[derived from AMSET without the carriers' screening of phonons (r2SCAN's bands fitted to HSE06's, with spin-orbit coupling), and from the phonons' Boltzmann equation (r2SCAN+rVV10)] tetragonal ordered Mg0.125Cd0.875Te2 in P-4: peak n-type ZT at 900 K with the lattice thermal conductivity scaled from 300 K = 1.95
[derived from AMSET without the carriers' screening of phonons (r2SCAN's bands fitted to HSE06's, with spin-orbit coupling), and from the phonons' Boltzmann equation (r2SCAN)] wurtzite AlSb in P63mc, temperature: 300: peak n-type ZT at 900 K with the lattice thermal conductivity scaled from 300 K = 0.71
[derived from AMSET without the carriers' screening of phonons (r2SCAN's bands fitted to HSE06's, with spin-orbit coupling), and from the phonons' Boltzmann equation (r2SCAN+rVV10)] orthorhombic Ba2CeS4 (barium cerium sulfide) in Pbam: peak n-type ZT at 900 K with the lattice thermal conductivity scaled from 300 K = 0.040
[derived from AMSET without the carriers' screening of phonons (r2SCAN's bands fitted to HSE06's, with spin-orbit coupling), and from the phonons' Boltzmann equation (r2SCAN)] cubic ordered Cd0.125Zn0.875Se in F-43m: peak n-type ZT at 900 K with the lattice thermal conductivity scaled from 300 K = 0.17